First-principles data

crystal  space group  functional  result
Fe2S3  P-31c  HSE06  near-Fermi-level density of states (DOS, window half-width ≈ 0.4 eV) 0.042 states/eV per atom; near-E_F spin polarization 50.53 %; largest single-site spin moment (m_max) 1.204 μB; total energy with respect to the C2/m structure 82.57 meV/atom
TiCuAu  P6/mmm, hexagonal  r2SCAN  near-Fermi-level density of states (DOS, window half-width ≈ 0.4 eV) 0.702 states/eV per atom